Q: What does r²SCAN+rVV10 give for the reaction P-O + NH3 → P-NH2 + H-O of one molecule with one P-O bond in phosphosilicate glass with one P to eight Si (modelled as Si32P4O74) (at one 1.55 Å bond picked as typical, with the attacked P bonded to 4 O, and the leaving O to 1 P and 1 Si at an angle of 147° to the bond, at the transition state) (remark: the glass is a bond-switching model)?
A: The attacked-P Bader charge is 3.65 e, the AIM charge on the departing oxygen atom is -1.50 e, the net Bader charge on the reacting molecule's N is -1.55 e and the Bader effective charge of the H atom that undergoes transfer is 0.57 e.